{"formula": "SrBe2P2", "sg": "P-3m1", "xc": "PBEsol", "bulk modulus K [GPa]": 80}
{"formula": "Ga2InN2As", "sg": "P3m1", "xc": "SOGGA", "bulk modulus K [GPa]": 111}
{"formula": "Ta2Ga5Co", "sg": "C222", "xc": "PBEsol", "remark": "doubtful: it relaxed to a cell whose proportions differ from the given one's by over 8%", "bulk modulus K [GPa]": 155}
{"formula": "ZnCdAl2Br8", "sg": "P1", "xc": "rVV10", "bulk modulus K [GPa]": 13}
{"formula": "CsKSn2O3", "sg": "C2", "xc": "PBEsol", "bulk modulus K [GPa]": 22}
{"formula": "Zr3Ge3Ta2C2", "sg": "Fmmm", "xc": "PBEsol", "bulk modulus K [GPa]": 137}
{"formula": "SnGe3Si2N8", "sg": "R-3m", "xc": "PET-OMat-S (machine-learned potential)", "bulk modulus K [GPa]": 223}
{"formula": "CdSe", "sg": "Fm-3m", "case": "at 2 GPa", "measured": "CdSe (6-coordinate, Fm-3m): bulk modulus = 74 GPa (high-pressure phase)", "xc": "PBEsol", "bulk modulus K [GPa]": 81}
{"formula": "Hf2RhCu", "sg": "P4/mmm", "xc": "PET-OMAD-S (machine-learned potential)", "bulk modulus K [GPa]": 145}
{"formula": "W2IrRu", "sg": "P4/mmm", "xc": "PBEsol", "bulk modulus K [GPa]": 349}
{"formula": "InB3Sb2As2", "sg": "R3m", "xc": "PET-OMAD-S (machine-learned potential)", "bulk modulus K [GPa]": 87}
{"formula": "Cu2HgBr2ClI", "sg": "P1", "xc": "PBEsol", "bulk modulus K [GPa]": 20}
{"formula": "W2PtIr", "sg": "Amm2", "xc": "PBEsol", "bulk modulus K [GPa]": 338}
{"formula": "Sr4BiTe2Br", "sg": "I4/mmm", "xc": "PBEsol", "bulk modulus K [GPa]": 31}
{"formula": "Sr2SeF2", "sg": "I4/mmm", "xc": "PBEsol", "bulk modulus K [GPa]": 55}
{"formula": "Sr2Ni2Ru2SiGe3", "sg": "C2", "xc": "PET-OMat-S (machine-learned potential)", "bulk modulus K [GPa]": 76}
{"formula": "Rb2BeO2", "sg": "I4/mmm", "xc": "PBEsol", "bulk modulus K [GPa]": 31}
{"formula": "WTaRuNi", "sg": "Pmmm", "xc": "PET-OMat-S (machine-learned potential)", "bulk modulus K [GPa]": 249}
{"formula": "ordered Ge2.5Si1.5C", "sg": "R3m", "xc": "r2SCAN", "bulk modulus K [GPa]": 99}
{"formula": "Zn4SSe2Te", "sg": "I-42m", "xc": "PBEsol", "bulk modulus K [GPa]": 64}
{"formula": "Cd3Zn2S4Te", "sg": "Imm2", "xc": "PBEsol", "bulk modulus K [GPa]": 60}
{"formula": "InB2AsSb2", "sg": "P3m1", "xc": "MACE-MPA-0 (machine-learned potential)", "bulk modulus K [GPa]": 42}
{"formula": "LuSbSe", "sg": "I4/mmm", "xc": "r2SCAN", "bulk modulus K [GPa]": 77}
{"formula": "Cd3HgSe2STe", "sg": "Cm", "xc": "PET-MAD-S 1.6 (machine-learned potential)", "bulk modulus K [GPa]": 46}
{"formula": "PdAgZn", "sg": "I4mm", "xc": "PBEsol", "bulk modulus K [GPa]": 140}
{"formula": "NiAu7", "sg": "Fm-3m", "xc": "SevenNet-l3i5 (machine-learned potential)", "bulk modulus K [GPa]": 161}
{"formula": "LaY2Ga", "sg": "P4/mmm", "xc": "PET-MAD-S 1.6 (machine-learned potential)", "bulk modulus K [GPa]": 44}
{"formula": "ordered In0.4Al0.6Sb", "sg": "I-4m2", "xc": "PET-OMAD-S (machine-learned potential)", "bulk modulus K [GPa]": 45}
{"formula": "Ni2CuIn", "sg": "Pmmm", "xc": "SevenNet-0 (machine-learned potential)", "bulk modulus K [GPa]": 151}
{"formula": "ordered Sn0.4Si0.1Ge0.5", "sg": "R3m", "xc": "PBEsol", "bulk modulus K [GPa]": 54}
{"formula": "In3SbSe2", "sg": "I4/mmm", "xc": "PBEsol", "bulk modulus K [GPa]": 58}
{"formula": "Ti2MoNi", "sg": "Fm-3m", "xc": "r2SCAN", "bulk modulus K [GPa]": 178}